First-principles data

otherwise hydrogen-covered germanium (111) surface, reaction F* + H* → HF(g) (recombinative desorption) at two neighbouring top atoms (Ge-F and Ge-H), surface supercell of 1.25 nm² by r2SCAN+rVV10 → zero-point energy correction to the activation energy -0.09 eV, ZPE(separated products) − ZPE(initial state) -0.01 eV
amorphous SiO2 with 4.1 F per nm², etch step (*O)3SiF + ClF3(g) → (*O)2SiF2 + *OClF2 (ClF3 breaking the Si-O back bond), at the Si that starts bonded to F at 1.56, O at 1.61, O at 1.62 and O at 1.64 Å, whose 1.64 Å bond breaks, 1.45 nm² cell by r2SCAN+rVV10 (remark: one patch of a glass that a learned potential made; one site of one small amorphous model; the surface is metastable, as it has a lower form) → ΔZPE‡ (relative to the adsorbed state) -0.01 eV, zero-point correction to the barrier measured from the separated reactants 0.01 eV, zero-point contribution to the adsorption energy of the reactant 0.02 eV, ΔZPE of reaction, from isolated reactants to product 0.02 eV
otherwise uncovered (110) surface of GaSb, reaction PH2* + H* → PH* + H2(g) (elimination from an adsorbed fragment; the group's H leaves with the other site's H) at two bonded surface atoms (Ga-PH2 and Sb-H), surface supercell of 1.58 nm² by r2SCAN+rVV10 → zero-point energy correction to the activation energy -0.06 eV, ZPE(separated products) − ZPE(initial state) -0.11 eV
Si$_{2}$N$_{2}$O (amorphous, surface groups per nm²: 1.7 NH$_{2}$, 3.4 OH, 3.4 NH), etch step (*O)Si(OH)3 + H2O(g) + H2O(g) → *OH + H2O(g) + Si(OH)4(g) (H2O breaking the last Si-O back bond, with a second H2O as the proton's relay; once the site has reacted with 2 H2O), four-coordinate Si site, Si-O = 1.62/1.62/1.63/1.63 Å in the initial state, 1.62 Å bond dissociates, 1.18 nm² periodic cell by r2SCAN+rVV10 (remark: one patch of a glass that a learned potential made; one site of one small amorphous model; the surface is metastable, as it has a lower form) → ΔZPE‡ (relative to the adsorbed state) -0.02 eV, zero-point correction to the barrier measured from the separated reactants 0.19 eV, zero-point contribution to the pre-reaction co-adsorption energy of the two molecules 0.21 eV
fluorinated monoclinic ZrO2(-111), with 18.0 F per nm², ligand transfer F* + SiCl(CH3)3 → Cl* + SiF(CH3)3, which hands Cl to a top Zr atom (originally bonded to 5 F and 3 O), 1.33 nm² cell by r2SCAN+rVV10 (remark: the starting site has a lower form; the surface is metastable, as it has a lower form) → zero-point energy correction to the activation barrier, relative to the adsorbed state 0.01 eV, ΔZPE‡ (separated reactants → TS) 0.04 eV, zero-point energy contribution to the adsorption energy prior to reaction 0.03 eV
(100)-oriented silicon (2×1 surface, 1 NH$_{2}$ + 1 H on each dimer, all NH$_{2}$ on one side of the dimer row), etch step (*Si)2(*SiH)Si(NH2) + HF(g) + HF(g) → (*Si)2(*SiH)SiF + HF(g) + NH3(g) (HF replacing NH2, with a second HF as the proton's relay), in-plane cell area of 1.18 nm² by r2SCAN+rVV10 (remark: the saddle covers only a later part of the step) → ΔZPE‡ (relative to the adsorbed state) 0.05 eV, zero-point correction to the barrier measured from the separated reactants 0.20 eV
adsorbate-free Co(0001), reaction F* + SiMe3* → SiMe3F (ligand's removal by a reducing agent's fragment; following SiMe3F → SiMe3* + F*; the grafted Si is bonded to three Co of the surface), surface supercell of 0.84 nm² by r2SCAN+rVV10 → zero-point energy correction to the activation energy -0.03 eV, ZPE(separated products) − ZPE(initial state) 0.02 eV
clean InAs(001)-β2(2×4), reaction AsH2C(CH3)3(g) → AsHC(CH3)3* + H* (dissociative adsorption; AsHC(CH3)3 goes to the In atom and H to the As atom) at a threefold atom at the trench's edge and the dimer atom that it bears (bare In and bare As), 2.96 nm² cell by r2SCAN+rVV10 → ΔZPE‡ (transition state minus adsorbed state) -0.10 eV, difference in zero-point energy between the transition state and the separated reactants -0.09 eV, ZPE contribution to the adsorption energy of the precursor state before reaction 0.01 eV, ΔZPE of reaction (separated reactants → product) 0.00 eV
adsorbate-free W(110), reaction Ni(CO)4 → Ni(CO)3* + CO* (dissociative adsorption), surface supercell of 1.13 nm² by r2SCAN+rVV10 → ΔZPE‡ (transition state minus adsorbed state) -0.01 eV, difference in zero-point energy between the transition state and the separated reactants -0.05 eV, ZPE contribution to the adsorption energy of the precursor state before reaction -0.04 eV, ΔZPE of reaction (separated reactants → product) -0.06 eV
(2×1)-reconstructed Si$_{0.5}$Ge$_{0.5}$(100) surface with each dimer atom terminated by one hydrogen atom, etch step (*Ge)2(*SiH)Ge• + C2F6(g) → (*Ge)2(*SiH)GeF + CF3(CF2)(g) (the dangling bond taking F from C2F6), in-plane cell area of 1.22 nm² by r2SCAN+rVV10 (remark: one random arrangement of the alloy) → ΔZPE‡ (relative to the adsorbed state) -0.09 eV, zero-point correction to the barrier measured from the separated reactants -0.08 eV, zero-point contribution to the adsorption energy of the reactant 0.01 eV, ZPE correction to the reaction energy (separated reactants → separated products) -0.07 eV
(0001) face of beta-Si$_{3}$N$_{4}$ carrying 6.0 NH$_{2}$ and 6.0 NH groups per square nanometer, etch step (*N)SiF3 + PF3(g) → *N(PF2) + SiF4(g) (PF3 breaking the last Si-N back bond; once the site has reacted with 2 HF), in-plane cell area of 1.50 nm² by r2SCAN+rVV10 → ΔZPE‡ (relative to the adsorbed state) -0.03 eV, zero-point correction to the barrier measured from the separated reactants -0.01 eV, zero-point contribution to the adsorption energy of the reactant 0.02 eV, ZPE correction to the reaction energy (separated reactants → separated products) 0.00 eV
clean AlN(10-10), reaction GeH4(g) → GeH3* + H* (dissociative adsorption; GeH3 goes to the N atom and H to the Al atom) at two bonded surface atoms (bare Al and bare N), 1.23 nm² cell by r2SCAN+rVV10 → ΔZPE‡ (transition state minus adsorbed state) 0.00 eV, difference in zero-point energy between the transition state and the separated reactants 0.03 eV, ZPE contribution to the adsorption energy of the precursor state before reaction 0.03 eV, ΔZPE of reaction (separated reactants → product) 0.05 eV
otherwise H-covered diamond(001)-2×1, reaction NH3(g) → NH2* + H* (dissociative adsorption) at the two atoms of one dimer (bare C and bare C), 1.01 nm² cell by r2SCAN+rVV10 → ΔZPE‡ (transition state minus adsorbed state) 0.05 eV, difference in zero-point energy between the transition state and the separated reactants 0.08 eV, ZPE contribution to the adsorption energy of the precursor state before reaction 0.03 eV, ΔZPE of reaction (separated reactants → product) 0.15 eV
(0001) surface of InN, hydrogen-terminated away from the reaction site, reaction NH3(g) + C2H5* → NH2* + C2H6(g) (exchange with a surface group; the molecule's H atom bonds to the surface group's C atom, and the rest of the molecule stays on the surface) at a surface In atom, H-covered to 0.75 monolayer, next to an H-covered In, 1.30 nm² periodic surface cell by r2SCAN+rVV10 → ΔZPE‡ (transition state minus adsorbed state) -0.14 eV, difference in zero-point energy between the transition state and the separated reactants -0.02 eV, ZPE contribution to the adsorption energy of the precursor state before reaction 0.12 eV, ZPE correction to the reaction energy, separated reactants → separated products 0.06 eV
clean (001) surface of anatase TiO$_{2}$, etch step (*Cl)2(*O)TiCl2 → the surface without it + TiCl4(g) (TiCl4 leaving; once the site has reacted with 4 HCl), cell area 1.28 nm² by r2SCAN+rVV10 (remark: it's only for a move to another site; the saddle may be that of another motion; the surface is metastable, as it has a lower form) → ZPE correction to the activation energy 0.00 eV
hydroxylated monoclinic HfO2(-111), with 2.3 terminal OH and 2.3 bridging OH per nm², reaction O-Sn(NMe2)3* + H2O → O-Sn(NMe2)2(OH)* + HNMe2 (co-reactant's ligand exchange; following O-H* + Sn(NMe2)4 → O-Sn(NMe2)3* + HNMe2; the grafted Sn is bonded to two O of the surface), 1.31 nm² cell by r2SCAN+rVV10 → ΔZPE‡ (transition state minus adsorbed state) -0.01 eV, difference in zero-point energy between the transition state and the separated reactants 0.12 eV, ZPE contribution to the adsorption energy of the precursor state before reaction 0.13 eV, ZPE correction to the reaction energy, separated reactants → separated products 0.05 eV
adsorbate-free Pt(111), reaction O2 → O* + O* (dissociative adsorption), surface supercell of 1.07 nm² by r2SCAN+rVV10 (remark: its electronic state is in doubt) → ΔZPE‡ (transition state minus adsorbed state) -0.04 eV, difference in zero-point energy between the transition state and the separated reactants 0.01 eV, ZPE contribution to the adsorption energy of the precursor state before reaction 0.05 eV, ΔZPE of reaction (separated reactants → product) 0.02 eV
Ta(110) with 0.8 Br per nm² on its terrace, etch step *TaBr + *Br → TaBr2(g) (the Ta is an adatom, and takes Br from the terrace), 1.23 nm² cell by r2SCAN+rVV10 → ZPE correction to the activation energy -0.01 eV
adsorbate-free Al(111), reaction CoCp2 → Co(C5H5)* + C5H5* (dissociative adsorption), surface supercell of 1.10 nm² by r2SCAN+rVV10 (remark: the saddle covers only a later part of the step) → ΔZPE‡ (transition state minus adsorbed state) -0.09 eV, difference in zero-point energy between the transition state and the separated reactants -0.08 eV
bare SrO-terminated tetragonal SrTiO$_{3}$(001), etch step CF4(g) → CF3 (on 1 O and 1 Sr) + F (on 4 Sr and 1 Ti), with the surface's Ti-O, Sr-O and Sr-O parted (CF4 breaking its C-F bond), cell area 1.21 nm² by r2SCAN+rVV10 → zero-point energy correction to the activation barrier, relative to the adsorbed state -0.08 eV, ΔZPE‡ (separated reactants → TS) -0.07 eV, zero-point energy contribution to the adsorption energy prior to reaction 0.02 eV, ΔZPE of reaction (separated reactants → product) -0.01 eV
bare GaAs(110) surface, reaction GaCl3(g) → GaCl2* + Cl* (dissociative adsorption; GaCl2 goes to the As atom and Cl to the Ga atom) at two bonded surface atoms (bare Ga and bare As), surface supercell of 1.35 nm² by r2SCAN+rVV10 → ΔZPE‡ (transition state minus adsorbed state) -0.01 eV, difference in zero-point energy between the transition state and the separated reactants 0.01 eV, ZPE contribution to the adsorption energy of the precursor state before reaction 0.02 eV, ΔZPE of reaction (separated reactants → product) 0.02 eV
otherwise H-covered Ge(001)-2×1, reaction F* + H* → HF(g) (recombinative desorption) at the two atoms of one dimer (Ge-F and Sn-H), 2.56 nm² cell by r2SCAN+rVV10 → zero-point energy correction to the activation energy -0.07 eV, ZPE(separated products) − ZPE(initial state) 0.02 eV
otherwise uncovered (110) surface of AlAs, reaction H2(g) + CH3* → H* + CH4(g) (exchange with a surface group; the molecule's H atom bonds to the surface group's C atom, and the rest of the molecule stays on the surface) at a surface Al atom, neighbouring As atom carrying H, lateral cell area 1.36 nm² by r2SCAN+rVV10 → ΔZPE‡ (transition state minus adsorbed state) 0.00 eV, difference in zero-point energy between the transition state and the separated reactants 0.08 eV, ZPE contribution to the adsorption energy of the precursor state before reaction 0.07 eV, ZPE correction to the reaction energy, separated reactants → separated products 0.16 eV
fluorinated α-Al2O3(0001), with 5.1 terminal F and 5.1 bridging F per nm², etch step *AlF2 + HCl(g) → *AlF2-Cl + H (on 1 O) (HCl splitting its H-Cl bond), 1.37 nm² cell by r2SCAN+rVV10 → ΔZPE‡ (relative to the adsorbed state) -0.06 eV, zero-point correction to the barrier measured from the separated reactants 0.00 eV, zero-point contribution to the adsorption energy of the reactant 0.06 eV, ΔZPE of reaction, from isolated reactants to product 0.13 eV
alpha-AlF$_{3}$ (01-12), 6-fold coordinated site, ligand transfer F* + Ga(CH3)3 → CH3* + GaF(CH3)2, which hands CH3 to a top Al atom (originally bonded to 6 F), cell area 1.92 nm² by r2SCAN+rVV10 (remark: the saddle may be that of another motion) → zero-point energy correction to the activation barrier, relative to the adsorbed state -0.07 eV, ΔZPE‡ (separated reactants → TS) 0.05 eV
fluorinated wurtzite ZnO(10-10), with 11.9 F per nm², ligand transfer F* + PCl3 → Cl* + PFCl2, which hands Cl to a top Zn atom (originally bonded to 4 F and 1 O), 1.34 nm² cell by r2SCAN+rVV10 (remark: the surface is metastable, as it has a lower form) → zero-point energy correction to the activation barrier, relative to the adsorbed state 0.00 eV, ΔZPE‡ (separated reactants → TS) 0.02 eV, zero-point energy contribution to the adsorption energy prior to reaction 0.03 eV
hexagonal La$_{2}$O$_{3}$(0001) hydroxylated to 10.0 OH/nm², reaction O-H* + O-Ti(NMe2)3* → (O)2Ti(NMe2)2* + HNMe2 (later ligand exchange; following O-H* + Ti(NMe2)4 → O-Ti(NMe2)3* + HNMe2; the grafted Ti is bonded to one O and one OH of the surface), surface supercell of 1.20 nm² by r2SCAN+rVV10 → zero-point energy correction to the activation energy -0.10 eV
hydroxylated rutile SnO$_{2}$(110) (4.7 terminal OH nm⁻², 4.7 bridging OH nm⁻²), reaction O-InCl2* + H2O → O-InCl(OH)* + HCl (co-reactant's ligand exchange; following O-H* + InCl3 → O-InCl2* + HCl; the grafted In is bonded to one O and one OH of the surface), surface supercell of 1.29 nm² by r2SCAN+rVV10 (remark: sensitive to the slab's thickness) → ΔZPE‡ (transition state minus adsorbed state) -0.12 eV, difference in zero-point energy between the transition state and the separated reactants -0.05 eV, ZPE contribution to the adsorption energy of the precursor state before reaction 0.07 eV
clean GaP(110) surface, etch step COF2(g) → COF (on 1 P) + F (on 1 Ga) (COF2 breaking its C-F bond), cell area 1.25 nm² by r2SCAN+rVV10 (remark: the path starts from an adduct; the saddle covers only a later part of the step) → zero-point energy correction to the activation barrier, relative to the adsorbed state -0.03 eV
adsorbate-free Ni(111), reaction Ti(NMe2)4 → Ti(NMe2)3* + NMe2* (dissociative adsorption), surface supercell of 0.83 nm² by r2SCAN+rVV10 (remark: crowded by its periodic images) → ΔZPE‡ (transition state minus adsorbed state) -0.03 eV, difference in zero-point energy between the transition state and the separated reactants -0.03 eV
bare Ti(0001), reaction ZnEt2 → ZnEt* + Et* (dissociative adsorption), 1.19 nm² cell by r2SCAN+rVV10 (remark: may bind too weakly, as it quenches the slab's magnetism in r2SCAN+rVV10; r2SCAN+rVV10's magnetism here may be an artefact) → ΔZPE‡ (transition state minus adsorbed state) -0.09 eV, ZPE contribution to the adsorption energy of the precursor state before reaction -0.03 eV
bare cubic TaN(100), distorted, etch step *NH2 + *NH → *N + NH3(g) (NH3 forming from NH2 and a neighbouring NH; once the site has reacted with 3 HCl), cell area 1.54 nm² by r2SCAN+rVV10 (remark: its electronic state is in doubt; other bonds change too; the ideal slab's distortion is peculiar to this cell; the initial surface may have a lower form; the reference surface relaxed to a lower form; the saddle covers only a later part of the step) → ZPE correction to the activation energy -0.15 eV